With r2SCAN+rVV10, we obtain for one CO2 molecule in densified non-crystalline SiO<sub>2</sub> (at one cell's bottleneck, in a ring of 9 Si and 9 O atoms, centred 1.87 Å from the nearest atom of the undisturbed glass, closest contact O to O 2.25 Å, at the transition state) (remark: the glass is a bond-switching model) an overall charge on the molecule by Bader partitioning of -0.07 e, a maximum intramolecular bond length d<sub>max</sub> of 1.164 Å, a greatest distance moved by any atom of the glass of 0.50 Å and a deformation energy of the glass of 1.21 eV.